Calculated properties

## clean (-111) face of ZrO2 in the monoclinic phase, surface Zr atom (bonded to 6 O, and to O of the adsorbate; 1.2 Å below the adsorbate-free surface's top heavy atom) beside reacted SiMe3(OH) (split into C3H9OSi (on Zr) and H (on O)), coverage 0.75 per nm²
HSE06 ΔSCF on r²SCAN+rVV10 geometries results
remark: its lab check passed, but had no case like this; its calibration, in a metal, may not carry over; other products may be lower; less sure for a transition metal in a compound
Zr 3d5/2 binding energy (referenced to the vacuum level of the adsorbate-free surface, calibrated to one measured line): 186.52 eV